Simulation summary

Calculations on the (131) facet of Sc<sub>4</sub>SiS<sub>2</sub> (Cmcm, No. 63) with r2SCAN meta-GGA yield a surface energy of 1.09 J/m².

Calculations on LaPdCuSi2 (I-4m2) with r2SCAN meta-GGA yield a bulk modulus of 121 GPa.

Calculations on Mn<sub>6</sub>RhPt (P4/mmm, No. 123) with r2SCAN meta-GGA yield a net magnetic moment of 0.89 μB per atom.

Calculations on Li<sub>4</sub>ScF<sub>7</sub> (F-43m, No. 216) with r2SCAN meta-GGA yield a shear modulus of 17 GPa and a Young's modulus of 47 GPa.

With r2SCAN meta-GGA, we obtain for the (02-21) facet of Ho<sub>2</sub>Fe<sub>3</sub>Al (R-3m, No. 166) a work function of 3.52 eV.

With r2SCAN meta-GGA, we obtain for NaCa<sub>7</sub> (Fm-3m, No. 225) a formation energy of 0.04 eV per atom.

With HSE06 hybrid DFT, we obtain for CaLaFeSnO<sub>6</sub> (Pc, No. 7) a theoretical band gap of 3.80 eV.

Calculations on SrCoF<sub>5</sub> (P2<sub>1</sub>/c, No. 14) with PBEsol+DMFT at 600 K, paramagnetic yield a largest instantaneous local moment along one axis by DMFT of 3.83 μB, a paramagnet's largest lasting local moment along one axis by DMFT of 3.80 μB and a gap of the paramagnet by DMFT of 3.88 eV.

With r2SCAN meta-GGA, we obtain for spinel ZnV<sub>2</sub>S<sub>4</sub> a shear modulus of 37 GPa and a Young's modulus of 97 GPa.

With r2SCAN+U, we obtain for TiVO4 (C2221) a density of 4.01 g/cm³ and an energy above competing phases of 30 meV/atom.

Calculations on CuBeGaSe<sub>3</sub> (Cm, No. 8) (compare: mixture) with DFT-LDA yield a theoretical band gap in LDA of 0.72 eV.

With r2SCAN+U, we obtain for FeCrTeO6 (P42nm) a volume of 10.6 Å³ per atom.

Calculations on Y<sub>2</sub>ScN<sub>3</sub> (P-3m1, No. 164) with r2SCAN meta-GGA yield a density of 5.40 g/cm³, an energy above competing phases of 52 meV/atom and a cohesive energy of 6.42 eV/atom.

Calculations on PtGeS (Pca2<sub>1</sub>, No. 29) with AMSET (on r2SCAN's bands) yield a mobility of electrons in the cell of 467.8 cm²/(V s) and a mobility of holes in the cell of 171.2 cm²/(V s).

With the RPA on the bulk modulus (on r2SCAN's orbitals), we obtain for ZrTi<sub>2</sub>Ga<sub>4</sub> (I4/mmm, No. 139) a bulk modulus by the RPA of 120 GPa.

With r2SCAN+rVV10, we obtain for ilmenite KSbO<sub>3</sub> a bulk modulus of 82 GPa.